With the RPA on a reaction (on r2SCAN's orbitals), we obtain for orthorhombic YVO₃ (reaction: uptake_O2) an energy given off on taking up O2 by the RPA of 5.81 eV per molecule.